DFT results

At the PBEsol ΔSCF on r2SCAN+rVV10 geometries level, a Cl atom (bonded to Hf, and to Ru of the surface; one of 3 alike) of intact adsorbed HfCl4 on clean Ru(0001) (θ = 0.99 nm⁻²) (remark: its lab check passed, but had no case like this) shows a Cl 2p3/2 core-level binding energy (CLBE, Fermi-level reference, aligned to one measured peak) of 198.61 eV.
According to B3LYP-D4/C-PCM, the transition state in the aqueous cleavage of the Ti-O bond of Ti(OH)2F-OTi(OH)3 (a cluster model of TiO2) by water (3 further explicit waters, in pure water, hydrolysis; at this point: Ti-O breaks) has a r(Ti–O_leaving) of 2.830 angstrom and an imaginary frequency magnitude of 97 cm⁻¹.
At the HSE06 on r2SCAN geometries level, a Ga atom (bonded to 4 O; 3.85 Å from the defect) at interstitial H (charge -1; as a hydroxyl; nearest metals Ga at 2.3 Å, Zn at 2.6 Å, Ga at 2.7 Å, Ga at 3.0 Å and In at 3.6 Å) in low-density amorphous InGaZnO4 (5.24 g/cm³) (remark: such values missed their lab check; a learned potential made the glass; metals trap two of the electrons, and in HSE06 such forms are almost never as stable as charge +1) shows a ⁷¹Ga quadrupole coupling C_Q (eQV_zz/h) of -13.0 MHz.
According to LAK on r2SCAN geometries, an O atom (bonded to 1 In and 2 Zn; to 1 In and 3 Zn without the defect; 3.45 Å from the defect) at interstitial H (charge -1; as H on metal; nearest metals Zn at 1.7 Å, In at 1.8 Å, In at 2.7 Å, Zn at 3.3 Å and In at 3.4 Å) in amorphous In-Ga-Zn oxide (In:Ga:Zn = 1:3:6) (remark: such values missed their lab check; a learned potential made the glass; usually not the lowest form at this charge) has a ¹⁷O quadrupole coupling C_Q (eQV_zz/h) of 4.28 MHz.
According to LC-ωPBE-D3(BJ)/SMD//B3LYP-D4, Si–O bond cleavage in Si(OH)2F-OSi(OH)3 (SiO2 cluster model) by two HF molecules in aqueous solution (3 additional explicit water molecules, 1 M preassociated etchant, associative pathway) (remark: this method missed its lab check; in ωB97M-V/SMD it lies below a neighboring minimum, so is no barrier from that side) has a TS3 free energy vs. free reactants (Si-O bond rupture, 25 °C) of 45.7 kJ/mol.
According to HSE06, isolated Cl adatom on an unsupported InSe monolayer (remark: the same atoms are lower as another defect; such values missed their lab check) has an acceptor ionization energy (0/-1) of 1.51 eV, an acceptor level (0/-1) below Ec of 0.76 eV and a (0/-1) charge transition level relative to the vacuum level of -4.93 eV.
At the optB86b-vdW on r2SCAN geometries level, Ga on Al's site in TiAl3 in I4/mmm (the lowest of the inequivalent sites) (remark: not checked against measurements) shows a Ga impurity formation energy, referenced to bulk Ga and bulk Al of -0.05 eV.
According to DD-PBE0 on r2SCAN geometries, an interstitial Ga atom in organosilicate glass (SiCOH) with one methyl per three Si atoms (net charge +1, Fermi energy at midgap, cell average over ground-state sites) (remark: not checked against measurements; the glass is a bond-switching model) has a solution energy relative to an isolated Ga atom of -1.83 eV.
At the ωB97M-V//ωB97X-D3(BJ) level, the gas-phase dissociation Si(OMe)2(OEt)⁺ → Si(OMe)(OEt) + OCH3⁺ (rearranged) (remark: not checked against measurements) shows an energy of dissociation at 0 K of 3.93 eV.
According to LAK on r2SCAN geometries, an H atom (neighbours In at 1.86 Å (which has 4 O), Zn at 1.90 Å (3 O), In at 2.17 Å (5 O); nearest O at 2.74 and 2.80 Å) at an O vacancy holding one H (charge +1; as H on metal; the missing O was bonded to 2 In and 1 Zn; nearest metals Zn at 1.9 Å, In at 1.9 Å, In at 2.1 Å, Zn at 3.4 Å and Zn at 3.5 Å) in amorphous In-Zn mixed oxide with a molar In-to-Zn ratio of 1:1 (remark: such values missed their lab check, which had only other elements; a learned potential made the glass) has a NQCC C_Q for ²H of 0.050 MHz and a quadrupole asymmetry parameter η of 0.63.
According to transition-state theory on HSE06-D3(BJ)//r2SCAN+rVV10 with a CCSD(T) cluster correction, the etch step (*Si)2GeCl2 + HCl(g) → (*Si)GeCl3 + *SiH (HCl breaking the Ge-Si back bond; once the site has reacted with 1 Cl2) on Si0.5Ge0.5(100) 2×1 with a single Cl bonded to each dimer atom (four-coordinate germanium site, initial bond distances 2.14 and 2.24 Å to chlorine, 2.37 and 2.46 Å to silicon, 1.22 nm² cell) (remark: r2SCAN+rVV10 missed its lab check on barriers; includes the strain of a crowded layer; one random arrangement of the alloy) has a log10 r (r in s⁻¹ per free site) from the gas phase at 1 Torr, 25 °C of -24.4, a log10 r (r in s⁻¹ per free site) from the gas phase at 1 Torr, 250 °C of -12.4, a log10 r (r in s⁻¹ per free site) from the gas phase at 1 Torr, 600 °C of -6.0, a log10 of the first-order rate constant in s⁻¹ for reaction of the adsorbed reactant at 25 °C of -18.2 and a log10 of the first-order rate constant in s⁻¹ for reaction of the adsorbed reactant at 250 °C of -5.3.
According to r²SCAN, an O atom (bonded to 2 Ga and 1 Zn at 1.84 to 2.05 Å) in In-Ga-Zn oxide (amorphous, 2:1:3 metal atomic ratio) (undefected host, quenched structure no. 2) (remark: such values missed their lab check; a learned potential made the glass) has a ¹⁷O quadrupole coupling C_Q (eQV_zz/h) of -4.27 MHz and a quadrupole asymmetry parameter η of 0.87.
At the DD-r2SCAN level, a substitutional Br impurity at the O site in alpha-alumina in R-3c (μ_tot(q = +3) = 2 μB, μ_tot(q = +2) = 1 μB) (remark: one charge is never the lowest (negative U); the spin is unsure; such barriers missed their lab check, and real ones can be far lower) shows a non-radiative hole-capture barrier by Marcus theory, starting from charge state +2 of 0.00 eV.
According to PBE0-D3(BJ)//ωB97X-D3(BJ), the gas-phase dissociative ionization e⁻ + CuH(acac) → Cu(acac)⁺ + H + 2 e⁻ (acac: acetylacetonato) (remark: not checked against measurements) has a thermochemical onset at 0 K of 9.42 eV.
According to rev-vdW-DF2//r2SCAN+rVV10, (cyclopentadienyl)tris(dimethylamido)hafnium adsorbed on a full inhibitor layer of hexafluoroacetylacetone (enol) (bound by Hhfac + OH* → C5HO2F6* + H2O; 2.5 per nm²) on amorphous HfO2 with 6.7×10¹⁴ OH/cm² (1.19 nm² periodic slab model) (remark: not checked against measurements; one patch of a glass that a learned potential made) has a molecular adsorption energy (negative if bound) of -0.61 eV.
According to PBE0-D3(BJ)//ωB97X-D3(BJ), the gas-phase dissociative electron attachment e⁻ + CH2NHMe → NHMe⁻ + CH2 (parent molecule: methylaminomethyl radical) (remark: not checked against measurements) has a thermochemical onset at 0 K of 3.95 eV.